Calculated properties

Task: estimate the PBEsol ΔSCF on r²SCAN+rVV10 geometries result for a surface Mo atom (bonded to 2 O and 10 Mo, and to Cl of the adsorbate; 1.1 Å below the adsorbate-free surface's top heavy atom; one of 2 alike) beside reacted Cl2 (split into 2 × Cl (on Mo)) on Mo(110), with half a layer of O in threefold hollows (2×1) (coverage 0.89 per nm²) (remark: other products may be lower).
Answer: Mo 3d5/2 XPS peak position on a Fermi-referenced binding-energy scale calibrated with one measured line 228.30 eV and Mo 3d5/2 binding energy shift relative to the substrate peak 0.40 eV